DFT results

At the rVV10 level, the (110) cubic TiRhCoSn surface [#216] (8.7 Å thick layer) (remark: not the ground state) shows a work function φ of 4.47 eV.

At the rVV10 level, a (100) film of PdZrSb2 (about 8 Å thick (on the ordered crystal's own axes), with Bi for the outermost Sb) shows a work function φ of 4.30 eV.

At the HISS level, the (001) tetragonal Cr$_2$Rh$_3$ surface [#139] (9.1 Å thick layer) shows a work function φ of 4.36 eV.

According to vdW-DF3-opt2, the (101) tetragonal LaSc$_5$Zn$_4$ surface [#123] (9.8 Å thick layer) has a work function φ of 3.73 eV.

At the DFT-PBEsol level, the (10$\bar{1}$1) hexagonal Co$_5$Ge$_3$ surface [#193] (7.4 Å thick layer) shows a work function φ of 4.65 eV.

At the MS-B86bl level, an ultrathin sheet of monoclinic HfSnSSe$_3$ [#6] (3-layer-thick film) (remark: doubtful) shows a work function φ of 5.95 eV.

At the TASK level, a sheet of MnGeSe4 [P2/m] (2 layers) shows a work function φ of 5.62 eV.

At the DFT-r2SCAN level, the (110) tetragonal WPt$_5$Cu$_4$ surface [#123] (7.8 Å thick layer) shows a work function φ of 5.12 eV.